Relaxed structures from a DFT study of interstitial C near the interface of SiO2 on the polar faces of 4H-SiC (model 3)

They can include metastable forms and reference structures, such as a clean host or a free molecule. Learned potentials proposed many of the starting structures, and made any amorphous part.

A periodic cell (C92H8O62Si119, charge -2), relaxed in r2SCAN:
281
Lattice="11.0972 0 0 -0.4268 11.089 0 -0.2774 0.1456 26.3739" pbc="T T T"
C 7.938 0.773 0.53
C 10.135 3.035 0.634
C 4.11 4.504 0.601
C 3.251 7.494 0.579
C 5.485 9.645 0.638
C 0.033 0.064 0.695
C 4.996 1.532 0.683
C 1.955 2.196 0.733
C 7.123 3.755 0.652
C 1.143 5.232 0.734
C 6.302 6.713 0.746
C 9.285 5.973 0.778
C 0.313 8.183 0.787
C 8.497 8.995 0.81
C 2.394 10.418 0.822
Si 9.69 1.261 1.085
Si 3.7 2.757 1.242
Si 6.713 2.014 1.3
Si 0.719 3.497 1.319
Si 8.851 4.23 1.296
Si 5.848 4.981 1.298
Si 2.851 5.75 1.264
Si 8.022 7.212 1.341
Si 4.998 7.946 1.287
Si 4.172 10.887 1.27
Si -0.119 6.464 1.37
Si 2.005 8.672 1.375
Si 10.214 9.475 1.401
Si 7.156 10.198 1.354
Si 1.603 0.567 1.607
C 9.244 1.138 2.804
C 6.64 2.033 3.189
C 3.711 2.782 3.164
C 0.812 3.549 3.203
C 8.867 4.214 3.183
C 5.859 4.982 3.185
C 2.894 5.76 3.169
C -0.105 6.458 3.25
C 8.012 7.21 3.222
C 4.989 7.929 3.182
C 7.106 10.102 3.228
C 4.185 10.874 3.181
C 2.026 8.68 3.26
C 10.179 9.455 3.265
C 1.709 0.548 3.39
Si 6.305 0.287 3.833
Si 8.419 2.469 3.784
Si 5.414 3.258 3.813
Si 2.482 4.046 3.817
Si 7.591 5.457 3.819
Si 4.587 6.222 3.82
Si 6.696 8.415 3.838
Si 3.737 9.17 3.848
Si 8.847 10.681 3.823
Si 3.403 1.042 3.871
Si 10.569 4.705 3.854
Si 1.602 6.957 3.863
Si 9.724 7.716 3.866
Si 0.757 9.929 3.945
C 10.088 1.385 4.023
Si 0.617 1.891 4.057
C 6.307 0.287 5.742
C 8.35 2.545 5.723
C 5.428 3.266 5.718
C 2.484 4.035 5.734
C 7.581 5.479 5.721
C 4.591 6.224 5.724
C 6.705 8.413 5.738
C 3.372 1.042 5.771
C 10.577 4.72 5.757
C 1.61 6.957 5.762
C 9.724 7.689 5.761
C 3.738 9.174 5.752
C 0.758 9.923 5.824
C 8.819 10.568 5.757
C 0.512 1.843 5.919
Si 9.759 1.293 5.995
Si 8.849 4.219 6.339
Si 5.871 4.984 6.335
Si 8.007 7.2 6.349
Si 6.711 2.026 6.351
Si 3.745 2.782 6.361
Si 0.802 3.548 6.437
Si 2.899 5.738 6.37
Si -0.101 6.456 6.374
Si 5.013 7.936 6.364
Si 2.034 8.68 6.4
Si 10.121 9.424 6.396
Si 7.154 10.134 6.372
Si 4.194 10.892 6.378
Si 1.671 0.556 6.455
C 9.732 1.282 8.188
C 6.714 2.014 8.242
C 8.875 4.246 8.234
C 5.867 4.987 8.233
C 8.018 7.202 8.247
C 1.633 0.542 8.34
C 3.737 2.773 8.256
C 0.776 3.54 8.318
C 2.889 5.732 8.273
C -0.086 6.478 8.278
C 5.013 7.935 8.264
C 2.04 8.675 8.302
C 10.149 9.421 8.299
C 7.153 10.137 8.268
C 4.168 10.886 8.273
Si 8.049 0.791 8.817
Si 10.146 2.974 8.838
Si 7.162 3.747 8.823
Si 10.975 0.08 8.89
Si 5.009 1.533 8.871
Si 2.046 2.285 8.925
Si 4.158 4.49 8.881
Si 1.185 5.252 8.925
Si 9.303 5.973 8.868
Si 6.313 6.712 8.859
Si 3.312 7.442 8.919
Si 0.328 8.202 8.934
Si 8.447 8.92 8.905
Si 5.453 9.66 8.886
Si 2.469 10.395 8.932
C 8.009 0.77 10.722
C 10.152 2.993 10.747
C 7.163 3.755 10.698
C 6.32 6.715 10.748
C -0.11 0.066 10.836
C 4.994 1.532 10.765
C 2.049 2.29 10.841
C 4.149 4.49 10.786
C 1.181 5.251 10.83
C 9.321 5.984 10.766
C 3.303 7.434 10.84
C 8.458 8.905 10.833
C 5.445 9.649 10.78
C 2.463 10.4 10.83
C 0.34 8.211 10.869
Si 6.729 2.017 11.271
Si 8.886 4.243 11.298
Si 5.879 4.984 11.303
Si 1.605 0.557 11.433
Si 9.671 1.293 11.407
Si 0.737 3.517 11.405
Si 8.028 7.161 11.427
Si 5.028 7.921 11.39
Si 7.161 10.144 11.375
Si 4.175 10.889 11.395
Si 3.763 2.779 11.466
Si 2.876 5.705 11.475
Si -0.086 6.484 11.461
Si 2.052 8.695 11.494
Si 10.152 9.444 11.501
C 6.72 2.001 13.092
C 8.909 4.258 13.13
C 5.859 4.991 13.127
C 1.609 0.591 13.328
C 0.711 3.522 13.298
C 5.031 7.886 13.272
C 7.144 10.115 13.263
C 4.193 10.886 13.286
C 9.616 1.303 13.351
C 2.868 5.681 13.447
C -0.063 6.492 13.39
C 8.03 7.115 13.366
C 2.082 8.723 13.442
C 3.795 2.786 13.46
C 10.156 9.464 13.482
Si 6.327 0.338 13.767
Si 0.24 1.797 13.838
Si 6.745 8.358 13.841
Si 3.362 1.028 13.919
Si 8.289 2.656 13.853
Si 5.652 3.303 13.889
Si 10.515 4.763 13.881
Si 7.541 5.27 13.879
Si 4.636 6.144 13.863
Si 2.39 3.919 14.043
Si 1.649 6.997 14.038
Si 9.716 7.689 14.016
Si 3.856 9.164 13.967
Si 8.781 10.667 13.993
Si 0.804 9.996 14.066
C 7.17 3.731 15.11
O 6.439 0.552 15.391
O 3.42 0.848 15.549
O 0.094 1.863 15.457
O 10.218 4.83 15.521
O 4.851 5.947 15.482
H 9.7 7.656 15.502
O 6.708 8.258 15.474
O 4.222 9.141 15.609
O 8.459 10.683 15.637
O 2.049 3.643 15.689
O 1.76 7.189 15.685
O 1.006 10.244 15.722
H 7.179 3.722 16.195
Si 7.107 11.102 16.445
Si 1.012 2.647 16.521
Si 5.551 8.746 16.494
Si 2.392 0.169 16.592
Si 10.512 4.875 17.102
Si 4.71 6.051 17.074
Si 1.857 6.75 17.234
O 1.701 1.447 17.346
O 6.302 9.951 17.285
O 7.899 1.205 17.458
O -0.005 3.42 17.519
O 0.591 5.856 17.528
O 3.178 5.879 17.507
O 5.218 7.533 17.515
O 5.505 4.857 17.799
O 2.715 10.527 17.811
O 9.315 5.484 18.018
O 1.815 7.851 18.42
Si 7.59 1.658 18.954
O 7.029 3.173 19.013
Si 5.712 4.091 19.203
Si 9.617 6.253 19.443
O 10.492 7.637 19.426
Si 2.567 10.521 19.421
O 4.454 3.156 19.616
O 6.509 0.674 19.671
Si 0.896 8.21 19.719
O 8.986 1.593 19.77
O 1.139 9.824 19.831
O 3.816 9.603 19.913
O 8.162 6.653 20.005
O 3.046 0.928 20.06
O 5.961 5.202 20.346
O 10.417 5.154 20.344
O 5.868 7.853 20.495
Si 3.83 2.171 20.756
Si 6.758 6.537 20.789
Si 4.764 8.915 21.031
O 1.343 7.617 21.166
Si 6.263 0.587 21.287
Si 9.044 1.671 21.381
O 5.008 1.527 21.662
O 2.907 3.046 21.742
O 5.576 10.142 21.725
O 9.407 3.17 21.814
Si 10.345 4.48 21.815
O 10.107 0.628 21.98
O 7.584 1.231 21.954
O 3.8 8.105 22.029
O 2.767 5.688 22.081
Si 2.449 7.265 22.305
O 0.681 4.124 22.44
O 7.09 6.373 22.364
Si 2.284 4.244 22.632
O 9.625 5.562 22.748
O 8.752 9.606 23.24
Si 8.24 5.983 23.428
Si 9.478 11.045 23.439
O 1.981 7.597 23.848
O -0.148 11.054 24.098
O 2.698 4.177 24.203
O 8.646 7.266 24.291
O 8.939 0.816 24.388
Si 8.048 8.735 24.419
O 7.772 4.879 24.471
O 6.44 8.627 24.496
O 5.857 11.093 24.544
O 7.06 2.433 24.564
O 5.267 4.177 24.587
O 3.937 9.089 24.641
O 4.028 6.406 24.737
Si 7.48 0.983 25.096
Si 3.899 4.828 25.12
Si 3.132 7.735 25.058
Si 6.736 3.866 25.182
Si 5.349 9.672 25.164
Si 0.84 0.388 25.553
O 1.395 1.959 25.678
O 8.543 9.424 25.776
O 1.755 10.527 25.753
H 9.947 3.316 25.92
H 4.704 1.657 25.958
H 0.812 5.391 26.009
H 6.048 6.856 26.025
H 9.058 6.146 26.065
H 0.043 8.334 26.063

A periodic cell (C92H8O62Si119, charge -2), relaxed in r2SCAN:
281
Lattice="11.0972 0 0 -0.4268 11.089 0 -0.2774 0.1456 26.3739" pbc="T T T"
C -0.388 11.048 0.226
C 10.114 3.122 0.44
C 7.971 0.814 0.486
C 7.109 3.772 0.633
C 4.088 4.49 0.611
C 3.258 7.502 0.583
C 5.504 9.677 0.629
Si 9.821 1.26 0.664
C 4.999 1.538 0.703
C 1.912 2.179 0.726
C 1.132 5.259 0.741
C 6.308 6.73 0.748
C 9.284 6 0.783
C 0.294 8.227 0.822
C 8.504 9.02 0.816
C 2.364 10.451 0.847
Si 8.845 4.248 1.25
Si 6.732 2.029 1.256
Si 3.66 2.725 1.256
Si 0.68 3.497 1.258
Si 5.832 4.991 1.28
Si 2.845 5.758 1.259
Si 8.033 7.243 1.345
Si 5.007 7.974 1.271
Si 7.189 10.24 1.318
Si 4.13 10.899 1.278
Si -0.117 6.505 1.369
Si 2 8.712 1.36
Si 10.209 9.623 1.383
Si 1.164 0.643 1.646
C 10.371 0.932 2.278
C 6.749 2.03 3.17
C 3.73 2.762 3.177
C 0.746 3.493 3.195
C 8.865 4.237 3.172
C 5.867 4.987 3.178
C 2.891 5.738 3.175
C 8.029 7.229 3.232
C 5.026 7.958 3.182
C 7.203 10.197 3.213
C 4.204 10.891 3.2
C -0.09 6.456 3.256
C 2.053 8.674 3.261
C 10.2 9.42 3.31
C 1.663 0.532 3.439
C 9.753 1.311 3.577
Si 6.332 0.309 3.83
Si 5.447 3.254 3.794
Si 2.453 4.001 3.804
Si 10.579 4.722 3.835
Si 7.593 5.481 3.805
Si 4.595 6.227 3.808
Si 6.745 8.46 3.822
Si 3.753 9.18 3.843
Si 3.36 1.03 3.866
Si 8.445 2.535 3.871
Si 1.617 6.956 3.856
Si 9.752 7.703 3.876
Si 0.787 9.902 3.949
Si 8.92 10.653 3.914
Si 0.365 1.79 3.96
C 6.33 0.296 5.745
C 5.461 3.257 5.713
C 2.478 4.005 5.73
C 7.595 5.474 5.722
C 4.604 6.22 5.721
C 6.735 8.432 5.736
C 3.363 1.043 5.78
C 8.438 2.526 5.776
C 10.588 4.727 5.754
C 1.625 6.951 5.765
C 9.736 7.682 5.782
C 3.757 9.174 5.757
C 0.777 9.9 5.843
C 8.881 10.607 5.829
C 0.39 1.8 5.863
Si 5.884 4.983 6.33
Si 1.647 0.553 6.419
Si 9.748 1.277 6.366
Si 6.738 2.024 6.355
Si 3.759 2.772 6.354
Si 0.784 3.515 6.401
Si 8.879 4.244 6.359
Si 2.903 5.722 6.36
Si -0.081 6.455 6.378
Si 8.023 7.2 6.354
Si 5.031 7.939 6.357
Si 2.055 8.671 6.405
Si 10.161 9.402 6.428
Si 7.177 10.143 6.382
Si 4.197 10.896 6.374
C 6.73 2.017 8.249
C 5.878 4.984 8.235
C 1.63 0.547 8.327
C 9.732 1.279 8.271
C 3.748 2.773 8.255
C 0.78 3.524 8.301
C 8.887 4.253 8.254
C 2.9 5.723 8.27
C -0.073 6.472 8.288
C 8.026 7.202 8.256
C 5.026 7.931 8.263
C 2.054 8.67 8.311
C 10.165 9.411 8.33
C 7.164 10.136 8.281
C 4.18 10.887 8.275
Si 7.169 3.752 8.835
Si -0.091 0.056 8.933
Si 8.024 0.781 8.864
Si 5.015 1.534 8.873
Si 2.056 2.282 8.921
Si 10.162 3.002 8.877
Si 4.168 4.488 8.882
Si 1.197 5.242 8.919
Si 9.315 5.981 8.882
Si 6.322 6.711 8.864
Si 3.324 7.436 8.919
Si 8.457 8.914 8.922
Si 5.457 9.655 8.89
Si 2.476 10.397 8.924
Si 0.348 8.192 8.95
C 8.012 0.769 10.748
C 7.17 3.755 10.709
C 5.002 1.533 10.768
C 2.057 2.288 10.841
C 10.159 2.993 10.767
C 4.157 4.489 10.789
C 1.188 5.244 10.828
C 9.329 5.984 10.778
C 6.328 6.713 10.755
C 3.311 7.431 10.842
C 8.465 8.903 10.848
C 5.451 9.647 10.784
C 2.467 10.401 10.827
C -0.104 0.064 10.857
C 0.349 8.207 10.882
Si 6.731 2.021 11.287
Si 8.889 4.247 11.313
Si 5.884 4.985 11.312
Si 1.617 0.558 11.444
Si 9.677 1.292 11.43
Si 0.75 3.516 11.416
Si 8.033 7.159 11.44
Si 5.034 7.918 11.396
Si 7.164 10.137 11.391
Si 4.179 10.889 11.396
Si 3.77 2.779 11.47
Si 2.883 5.702 11.478
Si -0.076 6.479 11.471
Si 2.062 8.694 11.498
Si 10.159 9.436 11.519
C 6.723 2.001 13.104
C 8.912 4.257 13.142
C 5.864 4.99 13.135
C 1.614 0.592 13.334
C 0.718 3.521 13.304
C 5.036 7.885 13.277
C 7.147 10.113 13.273
C 4.195 10.885 13.284
C 9.62 1.303 13.365
C 2.872 5.681 13.449
C -0.056 6.489 13.399
C 8.035 7.113 13.377
C 2.088 8.724 13.443
C 3.8 2.785 13.463
C 10.16 9.463 13.494
Si 6.326 0.334 13.772
Si 0.247 1.798 13.849
Si 3.368 1.027 13.925
Si 8.292 2.657 13.867
Si 5.655 3.303 13.9
Si 10.52 4.761 13.89
Si 7.544 5.269 13.89
Si 4.639 6.144 13.869
Si 6.748 8.355 13.853
Si 1.655 6.999 14.045
Si 9.722 7.686 14.027
Si 3.861 9.164 13.971
Si 8.783 10.666 14.007
Si 2.396 3.92 14.05
Si 0.811 9.996 14.074
C 7.172 3.732 15.121
O 6.427 0.542 15.392
O 0.099 1.869 15.465
O 10.216 4.82 15.525
O 4.849 5.948 15.486
H 9.707 7.651 15.512
O 6.709 8.255 15.483
O 3.425 0.847 15.553
O 4.226 9.144 15.61
O 8.454 10.688 15.646
O 2.055 3.645 15.692
O 1.767 7.201 15.688
O 1.008 10.248 15.725
H 7.178 3.725 16.206
Si 1.018 2.653 16.53
Si 5.55 8.746 16.503
Si 7.097 11.106 16.452
Si 2.395 0.171 16.598
Si 10.509 4.878 17.109
Si 4.701 6.051 17.079
Si 1.853 6.761 17.241
O 1.708 1.452 17.349
O 6.301 9.95 17.292
O 7.867 1.227 17.444
O 0.004 3.427 17.527
O 0.582 5.869 17.515
O 3.169 5.881 17.506
O 5.209 7.534 17.518
O 5.492 4.855 17.797
O 2.712 10.526 17.815
O 9.309 5.486 18.014
O 1.81 7.856 18.428
Si 7.56 1.667 18.947
O 7.007 3.183 19.017
Si 5.692 4.1 19.211
Si 9.603 6.259 19.441
O 10.487 7.639 19.423
Si 2.548 10.531 19.427
O 4.432 3.17 19.624
O 6.475 0.682 19.655
O 8.962 1.591 19.741
Si 0.886 8.218 19.728
O 1.118 9.833 19.823
O 3.794 9.614 19.919
O 8.143 6.668 19.977
O 3.023 0.942 20.052
O 5.943 5.222 20.34
O 10.392 5.16 20.346
O 5.854 7.875 20.454
Si 3.806 2.179 20.762
Si 6.742 6.563 20.768
Si 4.753 8.921 21.024
O 1.337 7.633 21.174
Si 6.242 0.592 21.276
Si 9.03 1.652 21.354
O 4.986 1.528 21.658
O 2.884 3.048 21.749
O 5.565 10.147 21.715
O 9.401 3.148 21.789
Si 10.317 4.467 21.81
O 10.093 0.595 21.902
O 7.565 1.237 21.93
O 3.804 8.092 22.015
O 2.749 5.687 22.066
O 7.074 6.425 22.34
Si 2.448 7.264 22.307
O 0.656 4.133 22.433
Si 2.257 4.25 22.633
O 9.571 5.521 22.748
O 8.916 9.596 23.269
Si 8.204 6.009 23.416
Si 9.605 11.066 23.402
O 2.003 7.593 23.854
O 0.052 11.196 23.876
O 2.655 4.198 24.203
O 8.978 0.8 24.318
O 8.667 7.273 24.27
O 6.48 8.679 24.409
Si 8.097 8.755 24.394
O 7.138 2.468 24.523
O 7.662 4.957 24.47
O 5.864 11.125 24.519
O 5.209 4.083 24.596
O 3.991 9.053 24.625
O 4.043 6.38 24.747
Si 7.514 0.997 25.035
Si 3.871 4.803 25.128
Si 3.159 7.725 25.064
Si 5.383 9.686 25.138
Si 6.706 3.865 25.162
Si 1.036 0.383 25.397
O 1.521 1.969 25.649
O 1.911 10.524 25.72
H 9.913 3.643 25.781
O 8.499 9.406 25.782
H 4.701 1.655 25.978
H 0.81 5.428 26.015
H 6.069 6.875 26.026
H 9.059 6.19 26.07
H 0.021 8.385 26.096

A periodic cell (C92H8O62Si119, charge -1, net moment 1 μB), relaxed in r2SCAN:
281
Lattice="11.0972 0 0 -0.4268 11.089 0 -0.2774 0.1456 26.3739" pbc="T T T"
C 7.957 0.755 0.423
C 10.186 3.147 0.356
C 0.06 0.048 0.617
C 7.148 3.749 0.65
C 4.127 4.502 0.608
C 3.274 7.494 0.585
C 5.509 9.659 0.633
Si 9.766 1.343 0.693
C 5.04 1.538 0.699
C 1.977 2.191 0.718
C 1.166 5.242 0.741
C 6.321 6.713 0.747
C 9.299 5.971 0.788
C 0.333 8.186 0.796
C 8.52 8.991 0.793
C 2.416 10.417 0.823
Si 3.725 2.754 1.237
Si 6.791 2.01 1.292
Si 0.711 3.494 1.259
Si 8.884 4.199 1.284
Si 5.869 4.976 1.293
Si 2.871 5.749 1.268
Si 8.041 7.211 1.336
Si 5.021 7.954 1.278
Si 7.195 10.216 1.3
Si 4.194 10.899 1.27
Si -0.106 6.464 1.369
Si 2.028 8.67 1.373
Si 10.227 9.479 1.384
Si 1.594 0.569 1.58
C 9.364 1.729 2.337
C 6.701 2.024 3.201
C 3.717 2.771 3.162
C 0.726 3.483 3.193
C 8.865 4.289 3.21
C 5.869 4.987 3.187
C 2.889 5.739 3.177
C 8.019 7.242 3.222
C 5.017 7.955 3.181
C 7.189 10.197 3.205
C 4.184 10.89 3.189
C -0.086 6.461 3.252
C 2.045 8.675 3.26
C 10.185 9.432 3.272
C 1.628 0.546 3.383
C 9.786 1.238 3.627
Si 6.316 0.318 3.843
Si 8.441 2.531 3.786
Si 5.435 3.257 3.814
Si 2.443 4.004 3.806
Si 7.59 5.498 3.829
Si 4.594 6.223 3.819
Si 6.732 8.462 3.824
Si 3.75 9.179 3.85
Si 3.357 1.048 3.866
Si 10.559 4.736 3.855
Si 1.614 6.953 3.866
Si 9.737 7.7 3.866
Si 0.77 9.899 3.939
Si 0.372 1.796 3.994
Si 8.89 10.612 3.955
C 6.312 0.306 5.748
C 5.434 3.272 5.722
C 2.458 4.012 5.726
C 7.575 5.498 5.735
C 4.589 6.23 5.724
C 6.722 8.445 5.734
C 3.336 1.05 5.766
C 8.4 2.563 5.772
C 10.573 4.741 5.762
C 1.613 6.961 5.765
C 9.726 7.702 5.769
C 3.743 9.184 5.754
C 0.762 9.914 5.824
C 8.866 10.622 5.833
C 0.364 1.804 5.857
Si 5.868 4.996 6.344
Si 1.627 0.56 6.43
Si 9.698 1.314 6.364
Si 6.725 2.048 6.359
Si 3.739 2.784 6.36
Si 0.765 3.53 6.409
Si 8.851 4.256 6.367
Si 2.89 5.73 6.367
Si -0.094 6.467 6.386
Si 8.008 7.215 6.361
Si 5.018 7.947 6.363
Si 2.044 8.68 6.407
Si 10.149 9.414 6.436
Si 7.153 10.155 6.392
Si 4.182 10.905 6.379
C 5.864 4.995 8.24
C 1.614 0.556 8.323
C 9.715 1.292 8.266
C 6.711 2.026 8.252
C 3.731 2.78 8.254
C 0.764 3.53 8.299
C 8.874 4.268 8.259
C 2.885 5.732 8.269
C -0.087 6.485 8.287
C 8.015 7.216 8.256
C 5.013 7.942 8.262
C 2.039 8.682 8.305
C 10.153 9.422 8.326
C 7.151 10.147 8.281
C 4.163 10.898 8.272
Si 7.157 3.761 8.841
Si 10.987 0.069 8.936
Si 8.007 0.794 8.869
Si 5.001 1.544 8.879
Si 2.041 2.292 8.928
Si 10.144 3.014 8.882
Si 4.154 4.496 8.888
Si 1.182 5.251 8.923
Si 9.301 5.992 8.889
Si 6.31 6.721 8.87
Si 3.31 7.445 8.922
Si 8.444 8.924 8.929
Si 5.443 9.665 8.894
Si 2.462 10.406 8.928
Si 0.335 8.202 8.956
C 8 0.778 10.748
C 7.158 3.764 10.711
C 4.988 1.542 10.77
C 2.043 2.296 10.842
C 10.146 3.002 10.768
C 4.144 4.497 10.79
C 1.175 5.253 10.828
C 9.317 5.995 10.781
C 6.316 6.723 10.756
C 3.298 7.44 10.841
C 8.453 8.913 10.848
C 5.438 9.657 10.783
C 2.454 10.411 10.826
C 10.98 0.074 10.855
C 0.337 8.217 10.881
Si 6.718 2.03 11.292
Si 8.877 4.256 11.318
Si 5.872 4.994 11.316
Si 1.604 0.566 11.448
Si 9.664 1.302 11.435
Si 0.737 3.524 11.421
Si 8.021 7.168 11.446
Si 5.021 7.927 11.4
Si 7.151 10.147 11.395
Si 4.167 10.898 11.402
Si 3.757 2.787 11.476
Si 2.871 5.71 11.482
Si -0.088 6.488 11.476
Si 2.049 8.703 11.503
Si 10.148 9.446 11.523
C 6.712 2.008 13.106
C 8.901 4.266 13.144
C 5.853 4.998 13.136
C 1.603 0.599 13.335
C 0.706 3.529 13.306
C 5.024 7.892 13.278
C 7.136 10.12 13.274
C 4.185 10.893 13.288
C 9.61 1.31 13.367
C 2.862 5.688 13.45
C -0.066 6.497 13.401
C 8.024 7.122 13.379
C 2.078 8.732 13.444
C 3.789 2.793 13.465
C 10.151 9.47 13.492
Si 6.318 0.343 13.778
Si 3.357 1.035 13.93
Si 0.236 1.805 13.853
Si 8.28 2.665 13.871
Si 5.644 3.312 13.903
Si 10.509 4.768 13.895
Si 7.533 5.277 13.894
Si 4.629 6.151 13.874
Si 6.736 8.363 13.856
Si 1.647 7.006 14.048
Si 9.711 7.694 14.03
Si 3.85 9.172 13.976
Si 8.774 10.671 14.007
Si 2.385 3.926 14.054
Si 0.801 10.003 14.077
C 7.161 3.74 15.123
O 6.429 0.552 15.398
O 0.091 1.872 15.469
O 10.205 4.828 15.528
O 4.844 5.951 15.49
H 9.697 7.661 15.514
O 6.697 8.261 15.485
O 3.417 0.853 15.556
O 4.217 9.152 15.613
O 8.45 10.681 15.645
O 2.046 3.649 15.694
O 1.767 7.204 15.689
O 1.002 10.253 15.727
H 7.168 3.733 16.209
Si 1.011 2.655 16.534
Si 5.54 8.752 16.507
Si 7.098 11.106 16.455
Si 2.389 0.175 16.604
Si 10.504 4.881 17.112
Si 4.699 6.053 17.084
Si 1.853 6.758 17.241
O 6.294 9.957 17.294
O 7.894 1.22 17.447
O 1.702 1.455 17.354
O -0.003 3.431 17.529
O 0.577 5.875 17.515
O 3.166 5.874 17.508
O 5.199 7.539 17.522
O 5.499 4.864 17.808
O 2.708 10.528 17.819
O 9.307 5.487 18.026
O 1.814 7.853 18.43
Si 7.589 1.667 18.947
O 7.028 3.179 19.012
Si 5.709 4.092 19.21
O 10.492 7.635 19.436
Si 2.563 10.521 19.431
Si 9.615 6.252 19.451
O 4.452 3.156 19.62
O 6.511 0.676 19.659
Si 0.894 8.21 19.73
O 8.992 1.596 19.75
O 1.137 9.823 19.843
O 3.813 9.599 19.912
O 8.162 6.651 20.015
O 3.047 0.927 20.07
O 10.419 5.148 20.343
O 5.962 5.196 20.358
O 5.86 7.845 20.486
Si 3.836 2.168 20.763
Si 6.755 6.536 20.793
Si 4.764 8.911 21.025
O 1.344 7.612 21.175
Si 6.271 0.58 21.274
Si 9.058 1.656 21.359
O 5.022 1.523 21.66
O 5.586 10.135 21.712
O 2.92 3.039 21.759
O 9.429 3.147 21.812
Si 10.351 4.467 21.81
O 10.127 0.604 21.939
O 7.602 1.211 21.94
O 3.803 8.109 22.035
O 2.781 5.684 22.087
Si 2.456 7.261 22.305
O 0.688 4.127 22.442
O 7.086 6.386 22.37
Si 2.29 4.242 22.636
O 9.616 5.537 22.744
O 8.8 9.577 23.223
Si 8.24 5.98 23.422
Si 9.511 11.025 23.397
O 1.994 7.585 23.857
O -0.111 11.054 24.058
O 2.694 4.182 24.214
O 8.943 0.783 24.337
O 8.669 7.253 24.291
Si 8.085 8.724 24.407
O 7.082 2.443 24.514
O 7.756 4.899 24.48
O 6.477 8.644 24.503
O 5.818 11.095 24.475
O 5.264 4.145 24.6
O 3.958 9.07 24.643
O 4.052 6.396 24.748
Si 7.458 0.971 25
Si 3.905 4.818 25.121
Si 3.149 7.721 25.056
Si 5.362 9.677 25.142
Si 6.746 3.858 25.172
Si 0.906 0.356 25.506
O 1.459 1.927 25.665
H 10.043 3.685 25.713
O 1.81 10.495 25.745
O 8.593 9.404 25.766
H 4.752 1.663 25.974
H 0.839 5.408 26.016
H 6.07 6.855 26.026
H 9.07 6.151 26.074
H 0.058 8.337 26.072
